Computed values

AMSET without the carriers' screening of phonons (r2SCAN's bands fitted to HSE06's, with spin-orbit coupling) run on Cu2SiSe3 in Cc finished: ratio of POP to total scattering rate for holes in the pristine crystal at T = 600 K = 90 %, ratio of the maximum p-type power factor along the best axis to the worst-axis power factor at the same carrier concentration (AMSET, 600 K) = 3.5, AMSET best-axis power factor S²σ at optimal hole doping at 600 K = 40.5 μW/(cm K²), electrical conductivity σ computed with AMSET for 10¹⁹ cm⁻³ hole doping at 600 K = 37 S/cm, hole mobility at p = 10¹⁹ cm⁻³ and 600 K (AMSET) = 23 cm²/(V s)
AMSET without the carriers' screening of phonons (r2SCAN's bands fitted to HSE06's, with spin-orbit coupling) run on Ba2SiTe4 in P21/m finished: ratio of POP to total scattering rate for holes in the pristine crystal at T = 600 K = 96 %, ratio of the maximum p-type power factor along the best axis to the worst-axis power factor at the same carrier concentration (AMSET, 600 K) = 20.6, AMSET best-axis power factor S²σ at optimal hole doping at 600 K = 6.3 μW/(cm K²), electrical conductivity σ computed with AMSET for 10¹⁹ cm⁻³ hole doping at 600 K = 10 S/cm, hole mobility at p = 10¹⁹ cm⁻³ and 600 K (AMSET) = 6 cm²/(V s)
AMSET without the carriers' screening of phonons (r2SCAN's bands fitted to HSE06's, with spin-orbit coupling) run on In2Sr3P4 in Pnnm finished: ratio of POP to total scattering rate for holes in the pristine crystal at T = 600 K = 98 %, ratio of the maximum p-type power factor along the best axis to the worst-axis power factor at the same carrier concentration (AMSET, 600 K) = 3.9, AMSET best-axis power factor S²σ at optimal hole doping at 600 K = 8.8 μW/(cm K²), electrical conductivity σ computed with AMSET for 10¹⁹ cm⁻³ hole doping at 600 K = 20 S/cm, hole mobility at p = 10¹⁹ cm⁻³ and 600 K (AMSET) = 12 cm²/(V s)
AMSET without the carriers' screening of phonons (r2SCAN's bands fitted to HSE06's, with spin-orbit coupling) run on Al2SiTe in I-42d finished: ratio of POP to total scattering rate for holes in the pristine crystal at T = 600 K = 88 %, ratio of the maximum p-type power factor along the best axis to the worst-axis power factor at the same carrier concentration (AMSET, 600 K) = 1.1, AMSET best-axis power factor S²σ at optimal hole doping at 600 K = 33.6 μW/(cm K²), electrical conductivity σ computed with AMSET for 10¹⁹ cm⁻³ hole doping at 600 K = 69 S/cm, hole mobility at p = 10¹⁹ cm⁻³ and 600 K (AMSET) = 43 cm²/(V s)
AMSET without the carriers' screening of phonons (r2SCAN's bands fitted to HSE06's, with spin-orbit coupling) run on InSr3P3 in Pnma finished: ratio of POP to total scattering rate for holes in the pristine crystal at T = 600 K = 98 %, ratio of the maximum p-type power factor along the best axis to the worst-axis power factor at the same carrier concentration (AMSET, 600 K) = 10.7, AMSET best-axis power factor S²σ at optimal hole doping at 600 K = 5.6 μW/(cm K²), electrical conductivity σ computed with AMSET for 10¹⁹ cm⁻³ hole doping at 600 K = 10 S/cm, hole mobility at p = 10¹⁹ cm⁻³ and 600 K (AMSET) = 6 cm²/(V s)
AMSET without the carriers' screening of phonons (r2SCAN's bands fitted to HSE06's, with spin-orbit coupling) run on Sn3BaS4 in Pm finished: ratio of POP to total scattering rate for holes in the pristine crystal at T = 600 K = 96 %, ratio of the maximum p-type power factor along the best axis to the worst-axis power factor at the same carrier concentration (AMSET, 600 K) = 11.1, AMSET best-axis power factor S²σ at optimal hole doping at 600 K = 8.2 μW/(cm K²), electrical conductivity σ computed with AMSET for 10¹⁹ cm⁻³ hole doping at 600 K = 29 S/cm, hole mobility at p = 10¹⁹ cm⁻³ and 600 K (AMSET) = 18 cm²/(V s)
AMSET without the carriers' screening of phonons (r2SCAN's bands fitted to HSE06's, with spin-orbit coupling) run on delafossite copper(I) gallium oxide finished: ratio of POP to total scattering rate for holes in the pristine crystal at T = 600 K = 82 %, ratio of the maximum p-type power factor along the best axis to the worst-axis power factor at the same carrier concentration (AMSET, 600 K) = 4.5, AMSET best-axis power factor S²σ at optimal hole doping at 600 K = 21.7 μW/(cm K²), electrical conductivity σ computed with AMSET for 10¹⁹ cm⁻³ hole doping at 600 K = 4 S/cm, hole mobility at p = 10¹⁹ cm⁻³ and 600 K (AMSET) = 3 cm²/(V s)
AMSET without the carriers' screening of phonons (r2SCAN's bands fitted to HSE06's, with spin-orbit coupling) run on potassium monosilicide (KSi) in I41/acd finished: ratio of POP to total scattering rate for holes in the pristine crystal at T = 600 K = 97 %, ratio of the maximum p-type power factor along the best axis to the worst-axis power factor at the same carrier concentration (AMSET, 600 K) = 1.7, AMSET best-axis power factor S²σ at optimal hole doping at 600 K = 1.5 μW/(cm K²), electrical conductivity σ computed with AMSET for 10¹⁹ cm⁻³ hole doping at 600 K = 2 S/cm, hole mobility at p = 10¹⁹ cm⁻³ and 600 K (AMSET) = 1 cm²/(V s)
AMSET without the carriers' screening of phonons (r2SCAN's bands fitted to HSE06's, with spin-orbit coupling) run on AlInLi2Te4 in I-4 finished: ratio of POP to total scattering rate for holes in the pristine crystal at T = 600 K = 93 %, ratio of the maximum p-type power factor along the best axis to the worst-axis power factor at the same carrier concentration (AMSET, 600 K) = 1.1, AMSET best-axis power factor S²σ at optimal hole doping at 600 K = 10.7 μW/(cm K²), electrical conductivity σ computed with AMSET for 10¹⁹ cm⁻³ hole doping at 600 K = 20 S/cm, hole mobility at p = 10¹⁹ cm⁻³ and 600 K (AMSET) = 13 cm²/(V s)
AMSET without the carriers' screening of phonons (r2SCAN's bands fitted to HSE06's, with spin-orbit coupling) run on MgBeSi2P4 in I-4 finished: ratio of POP to total scattering rate for holes in the pristine crystal at T = 600 K = 81 %, ratio of the maximum p-type power factor along the best axis to the worst-axis power factor at the same carrier concentration (AMSET, 600 K) = 1.1, AMSET best-axis power factor S²σ at optimal hole doping at 600 K = 41.4 μW/(cm K²), electrical conductivity σ computed with AMSET for 10¹⁹ cm⁻³ hole doping at 600 K = 40 S/cm, hole mobility at p = 10¹⁹ cm⁻³ and 600 K (AMSET) = 25 cm²/(V s)
AMSET without the carriers' screening of phonons (r2SCAN's bands fitted to HSE06's, with spin-orbit coupling) run on In2MgCu2S5 in Cm finished: ratio of POP to total scattering rate for holes in the pristine crystal at T = 600 K = 93 %, ratio of the maximum p-type power factor along the best axis to the worst-axis power factor at the same carrier concentration (AMSET, 600 K) = 25.5, AMSET best-axis power factor S²σ at optimal hole doping at 600 K = 14.2 μW/(cm K²), electrical conductivity σ computed with AMSET for 10¹⁹ cm⁻³ hole doping at 600 K = 15 S/cm, hole mobility at p = 10¹⁹ cm⁻³ and 600 K (AMSET) = 10 cm²/(V s)
AMSET without the carriers' screening of phonons (r2SCAN's bands fitted to HSE06's, with spin-orbit coupling) run on Al2Cu2Se3S in C2 finished: ratio of POP to total scattering rate for holes in the pristine crystal at T = 600 K = 98 %, ratio of the maximum p-type power factor along the best axis to the worst-axis power factor at the same carrier concentration (AMSET, 600 K) = 1.2, AMSET best-axis power factor S²σ at optimal hole doping at 600 K = 15.2 μW/(cm K²), electrical conductivity σ computed with AMSET for 10¹⁹ cm⁻³ hole doping at 600 K = 16 S/cm, hole mobility at p = 10¹⁹ cm⁻³ and 600 K (AMSET) = 10 cm²/(V s)
AMSET without the carriers' screening of phonons (r2SCAN's bands fitted to HSE06's, with spin-orbit coupling) run on MgLi2SiS4 in Pmn21 finished: ratio of POP to total scattering rate for holes in the pristine crystal at T = 600 K = 78 %, ratio of the maximum p-type power factor along the best axis to the worst-axis power factor at the same carrier concentration (AMSET, 600 K) = 14.3, AMSET best-axis power factor S²σ at optimal hole doping at 600 K = 5.9 μW/(cm K²), electrical conductivity σ computed with AMSET for 10¹⁹ cm⁻³ hole doping at 600 K = 2 S/cm, hole mobility at p = 10¹⁹ cm⁻³ and 600 K (AMSET) = 1 cm²/(V s)
AMSET without the carriers' screening of phonons (r2SCAN's bands fitted to HSE06's, with spin-orbit coupling) run on Bi2BaO4 in C2/m finished: ratio of POP to total scattering rate for holes in the pristine crystal at T = 600 K = 99 %, ratio of the maximum p-type power factor along the best axis to the worst-axis power factor at the same carrier concentration (AMSET, 600 K) = 18.4, AMSET best-axis power factor S²σ at optimal hole doping at 600 K = 8.3 μW/(cm K²), electrical conductivity σ computed with AMSET for 10¹⁹ cm⁻³ hole doping at 600 K = 1 S/cm, hole mobility at p = 10¹⁹ cm⁻³ and 600 K (AMSET) = 1 cm²/(V s)
AMSET without the carriers' screening of phonons (r2SCAN's bands fitted to HSE06's, with spin-orbit coupling) run on Si2BP in I-42d finished: ratio of POP to total scattering rate for holes in the pristine crystal at T = 600 K = 73 %, ratio of the maximum p-type power factor along the best axis to the worst-axis power factor at the same carrier concentration (AMSET, 600 K) = 1.0, AMSET best-axis power factor S²σ at optimal hole doping at 600 K = 63.2 μW/(cm K²), electrical conductivity σ computed with AMSET for 10¹⁹ cm⁻³ hole doping at 600 K = 153 S/cm, hole mobility at p = 10¹⁹ cm⁻³ and 600 K (AMSET) = 95 cm²/(V s)
AMSET without the carriers' screening of phonons (r2SCAN's bands fitted to HSE06's, with spin-orbit coupling) run on NaCsTe in P4/nmm finished: ratio of POP to total scattering rate for holes in the pristine crystal at T = 600 K = 98 %, ratio of the maximum p-type power factor along the best axis to the worst-axis power factor at the same carrier concentration (AMSET, 600 K) = 7.2, AMSET best-axis power factor S²σ at optimal hole doping at 600 K = 1.3 μW/(cm K²), electrical conductivity σ computed with AMSET for 10¹⁹ cm⁻³ hole doping at 600 K = 3 S/cm, hole mobility at p = 10¹⁹ cm⁻³ and 600 K (AMSET) = 2 cm²/(V s)